Formula & Symmetry & System & Functional & Remark & Result \\
\hline
tetragonal SrTiO$_{3}$ & I4/mcm, tetragonal & substitutional Mn on the Ti site, charge -1, spin 2, about C1 symmetry, nucleus: Mn with 6 O at 1.92 to 2.10 Å, part of the defect and with the most spin & DFT-HSE06 & some of the distortion may be the host's own & net unpaired spin inside the atomic Voronoi polyhedron 3.694 electrons; N$_{s}$↑ − N$_{s}$↓ in the atom's PAW sphere 0.020 electrons; local p-channel spin population (PAW-sphere projection) 0.026 electrons; integrated d spin density inside the atomic PAW sphere 3.644 electrons \\
Hf1 O2 & Pca2$_{1}$, orthorhombic & substitutional C on the O site adjacent to substitutional Sc on the Hf site, charge 0, spin 1/2, on the O site with 3 Hf at a mean 2.10 Å, about C1 symmetry, nucleus: Hf with 6 O at 2.09 to 2.36 Å and 1 C at 2.21 Å, 2.21 Å from the atom with the most spin & PBEsol on HSE06 geometries & this charge is never the stable one; the electron may be partly the host's own & net unpaired spin inside the atomic Voronoi polyhedron 0.058 electrons \\
tetragonal rutile SnO$_{2}$ & - & substitutional Tc on the Sn site, charge +1, spin 1, about C2h symmetry, nucleus: Sn with 6 O at 2.05 to 2.13 Å, 3.74 Å from the atom with the most spin, mean of 2 alike & PBEsol on HSE06 geometries & - & net unpaired spin inside the atomic Voronoi polyhedron 0.004 electrons \\
cubic Y2O3 & Ia-3 & Zr on Y's site next to interstitial H, charge -1, spin 1/2, on the Y site with 6 O at a mean 2.28 Å, about C1 symmetry, nucleus: Y with 6 O at 2.25 to 2.36 Å, 3.78 Å from the atom with the most spin & PBEsol on HSE06 geometries & - & net unpaired spin inside the atomic Voronoi polyhedron 0.068 electrons \\
monoclinic ZrO$_{2}$ & P2$_{1}$/c, monoclinic & substitutional Hf on the Zr site adjacent to substitutional Ta on the Zr site, charge 0, spin 1/2, about C1 symmetry, nucleus: Ta with 7 O at 2.01 to 2.24 Å, part of the defect and with the most spin & PBEsol on HSE06 geometries & - & net unpaired spin inside the atomic Voronoi polyhedron 0.475 electrons \\
zinc-blende SiGe & F-43m, cubic & substitutional Ga on the Si site adjacent to interstitial H, an ordered alloy, charge -1, spin 1/2, about Cs symmetry, nucleus: Si with 4 Ge at 2.38 to 2.40 Å, 8.23 Å from the atom with the most spin & r2SCAN on HSE06 geometries & this charge is never the stable one; probably depends on the cell's size & net unpaired spin inside the atomic Voronoi polyhedron 0.012 electrons \\
Si-I & - & substitutional Ga adjacent to interstitial Cr, charge +1, spin 2, about Cs symmetry, nucleus: Si with 4 Si at 2.33 to 2.42 Å and 1 Cr at 2.52 Å, 2.52 Å from the atom with the most spin, mean of 2 alike & DFT-HSE06 & - & net unpaired spin inside the atomic Voronoi polyhedron 0.056 electrons; N$_{s}$↑ − N$_{s}$↓ in the atom's PAW sphere -0.003 electrons; local p-channel spin population (PAW-sphere projection) 0.006 electrons; integrated d spin density inside the atomic PAW sphere 0.007 electrons \\
4H-SiC & P63mc & Be on Si's site next to interstitial H, 4H polytype, charge 0, spin 1/2, on the quasi-cubic site of Si, about C1 symmetry, nucleus: Si with 4 C at 1.87 to 1.92 Å, 1.87 Å from the atom with the most spin & DD-PBE0 on HSE06 geometries & - & net unpaired spin inside the atomic Voronoi polyhedron 0.004 electrons \\